DFT results

Within PBEsol on r2SCAN geometries, the recoil ejection of SiF3 from the surface of Si(110), with one H on each top Si atom, then modified (added HF: 4.8 per nm²) (kick along the outward normal to the group SiF3 as a whole, which has 1 Si-Si bond to the surface and whose Si lies 1.43 Å below the highest atom, 1.25 nm² cell at 0 K) (remark: the same calculation in r2SCAN missed its lab check on differences between elements' cohesive energies) is found to have a frozen-atom removal energy (to take neutral SiF3 far away with every atom frozen) of 3.21 eV. The recoil ejection of MoCl from the surface of clean Mo(110) + 4.8 Cl/nm² (outward-normal kick to the whole MoCl group incl. shared ligands, 10 Mo-Mo, 1 Mo-Cl and 2 Cl-Mo bonds to the surface, Mo 1.82 Å below the highest atom, 0.84 nm² cell, 0 K) was studied in r2SCAN+rVV10 on r2SCAN geometries (remark: the same calculation in r2SCAN missed its lab check on differences between elements' cohesive energies), where its frozen-atom removal energy (to take neutral MoCl far away with every atom frozen) equals 8.81 eV. Within r²SCAN, the recoil ejection of WH from the surface of clean W(110) + 28.3 H/nm² (kick along the outward surface normal applied to WH as a unit, 10 W-W and 4 W-H surface bonds, W 1.73 Å beneath the topmost atom, 0.85 nm² supercell, T = 0 K) (remark: this method missed its lab check on differences between elements' cohesive energies) is found to have a frozen-atom removal energy (to take neutral WH far away with every atom frozen) of 10.15 eV. The recoil ejection of O from the surface of monoclinic HfO2(001) hydroxylated with 7.6 bridging OH/nm² (PKA: O with 2 O–Hf bonds to the surface, depth from topmost atom: 0.78 Å, direction: outward normal, cell: 1.06 nm², temperature: 0 K) was studied in PBEsol on r2SCAN geometries (remark: not checked against measurements), where its frozen-atom removal energy (to take neutral O far away with every atom frozen) equals 10.01 eV. The recoil ejection of OH from the surface of monoclinic ZrO2(001) hydroxylated with 7.5 bridging OH/nm² (OH with 2 O-Zr bonds to the surface given a translational kick straight out along the normal, its O starting 0.48 Å under the highest atom, in a 1.07 nm² cell at 0 K) was studied in PBEsol on r2SCAN geometries (remark: not checked against measurements), where its frozen-atom removal energy (to take neutral OH far away with every atom frozen) equals 6.10 eV. The recoil ejection of Si from the surface of reconstructed amorphous SiO2 with OH (kick along the outward normal to the Si atom and not to its ligands, which has 4 Si-O bonds to the surface or its ligands and lies 2.57 Å below the highest atom, 1.45 nm² cell at 0 K) was studied in PBEsol on r2SCAN geometries (remark: not checked against measurements; a learned potential made the glass), where its frozen-atom removal energy (to take neutral Si far away with every atom frozen) equals 21.32 eV. Within r²SCAN, the recoil ejection of InF from the surface of fluorinated bixbyite In2O3(111), with 10.1 F per nm² (kick along the outward normal to the group InF as a whole with ligands that it shared with its neighbours, which has 2 In-O, 3 In-F and 1 F-In bonds to the surface and whose In lies 1.32 Å below the highest atom, 1.78 nm² cell at 0 K) (remark: not checked against measurements) is found to have a frozen-atom removal energy (to take neutral InF far away with every atom frozen) of 9.66 eV. Within RPBE on r2SCAN geometries, the recoil ejection of GeCl from the surface of Si0.5Ge0.5(100)-(2×1):Cl surface with one Cl bonded to each dimer atom (kick 50° from the outward normal at a random open azimuth to the group GeCl as a whole, which has 2 Ge-Ge and 1 Ge-Si bonds to the surface and whose Ge lies 2.05 Å below the highest atom, 1.22 nm² cell at 0 K) (remark: not checked against measurements) is found to have a frozen-atom removal energy (to take neutral GeCl far away with every atom frozen) of 4.05 eV.